{"formula": "monoclinic zirconium dioxide", "sg": "P21/c", "case": "Nb_Zr-Hf_Zr pair", "xc": "HSE06", "magnetic moment (q = +1) [Bohr magnetons]": 0, "magnetic moment (q = 0) [Bohr magnetons]": 1, "magnetic moment (q = -1) [Bohr magnetons]": 2}
{"formula": "GaIn2BiS6", "sg": "P21/m", "case": "In_Bi defect, in the growth regime where the defect forms most readily", "xc": "r2SCAN+rVV10 with HSE06 band edges", "remark": "further charges may be stable", "charge-state 0 formation energy (EF at the VB maximum) [eV]": 0.74, "charge-state -1 formation energy (EF at the VB maximum) [eV]": 2.72, "charge-state -2 formation energy (EF at the VB maximum) [eV]": 4.97}
{"formula": "Ga2La4O9", "sg": "P21/c", "case": "(2 0 -1) face, GaO2-terminated, with La4O5 beneath, from the bulk band edges", "xc": "r2SCAN", "conduction band minimum below the vacuum level [eV]": 1.1}
{"formula": "InRbCs2P2", "sg": "Ibam", "case": "V_In defect", "xc": "r2SCAN+rVV10 with HSE06 band edges", "ZPL energy for hole capture by the -2 charge state [eV]": 0.97, "dFC (hole capture, initial charge state -2) [eV]": 0.21, "emission peak energy for radiative hole capture in charge state -2 [eV]": 0.76, "luminescence band width at 300 K for capture of a hole by the defect with charge -2 [eV]": 0.25}
{"formula": "Sr5Mn5O13", "sg": "P4/m", "case": "neutral O vacancy, site 1c at 0.5 0.5 0, O-rich", "xc": "r2SCAN+U", "change in net magnetisation [Bohr magnetons]": 0.0}
{"formula": "LaBiSn2O7", "sg": "Fd-3m", "case": "substitutionally disordered alloy", "xc": "r2SCAN", "remark": "The cell didn't keep the structure that is given, since the atoms of one kind of site moved 0.26 Å together, so its values are those of a distorted form", "⟨La–O⟩ bond length [Å]": 2.56, "⟨Bi–O⟩ bond length [Å]": 2.58}
{"formula": "BaGaAlSe4", "sg": "P4/nbm", "case": "(210) surface, ending in BaSe (out of BaGaAlSe2) over Se, GaAlSe (out of BaGaAlSe2) and Se, from the bulk band edges", "xc": "r2SCAN+rVV10", "conduction band minimum below the vacuum level [eV]": 2.5}
{"formula": "Ti2YO5", "sg": "Pmmn", "case": "(1 1 1) face, O-terminated, with O, O and TiO beneath, from the bulk band edges", "xc": "HSE06", "conduction band minimum below the vacuum level [eV]": 2.6}